DFT results

When SnGeO₄ (#14) (biaxial ε_∥ = -0.8%, (001) plane) is calculated with HSE06@PBE, the calculated E_gap is 2.71 eV. We ran DFT-PBE on Al₄Ga₃BN₈ (#6) and found that its electron effective mass is 0.29 m₀.